First-principles data

Sr$_{2}$HoReO$_{6}$ (Fm$\bar{3}$m) by DFT-r2SCAN -> ⟨q$_{Bader}$⟩(Sr) 1.64 e, ⟨q$_{Bader}$⟩(Ho) 2.13 e, ⟨q$_{Bader}$⟩(Re) 2.60 e, ⟨q$_{Bader}$⟩(O) -1.34 e